Within optB88-vdW on rev-vdW-DF2 geometries, an ordered monolayer of the phosphonic acid C6H7O3P (R-PO(OH)2 → RPO3H* + ½ H2, R = phenyl) on clean Ir(111) (surface density 3.93 molecules per nm², 2 in each cell) (remark: not checked against measurements; noisy by about 0.05 eV) is found to have a work function of the uncoated surface of 5.78 eV.